1. HfSiO4 (amorphous), reaction Hf-O + CH3OH → Hf-OCH3 + H-O of one molecule with one Hf-O bond, at one 1.98 Å bond picked for a low transition state, with the attacked Hf bonded to 6 O, and the leaving O to 1 Si and 1 Hf at an angle of 142° to the bond: r²SCAN+rVV10 (remark: this method missed its lab check on reaction energies; a learned potential made the glass; other bonds change too; the search is unsure in glasses with a metal; the attacked bond doesn't fully break) reaction energy ΔE referenced to the isolated molecule and the bare glass, negative if favorable -1.29 eV
2. zinc-blende GaAs in F-43m, Te on As's site next to a vacancy of Ga, charge 0, spin 1, about C3v symmetry: PBEsol on HSE06 geometries (remark: the ground state is unsure; probably depends on the cell's size) N↑ − N↓ summed over all As atoms 1.65 electrons, N↑ − N↓ summed over all Ga atoms 0.34 electrons, N↑ − N↓ summed over all Te atoms 0.02 electrons
3. antipolar orthorhombic (Pbca) Hf0.5Zr0.5O2 with Ba on 3.12% of the cation sites and W on 3.12% of the cation sites, stress-free, one quasi-random Hf15Zr15BaWO64 cell: r²SCAN (remark: not checked against measurements) smallest of the three pseudocubic lattice parameters 5.048 Å, intermediate pseudo-cubic cell parameter 5.104 Å, largest pseudocubic lattice parameter 5.263 Å
4. cubic gallium phosphide, N_P-V_Ga pair, charge -2, spin 1/2, about C1 symmetry, nucleus: Ga with 4 P at 2.34 to 2.38 Å, 2.34 Å from the atom with the most spin: DD-PBE0 on HSE06 geometries (remark: the isotropic part lacks core polarization) ⁶⁹Ga isotropic hyperfine coupling -32.1 MHz, ⁶⁹Ga anisotropic hyperfine parameter b (A∥ = a + 2b) 1.52 MHz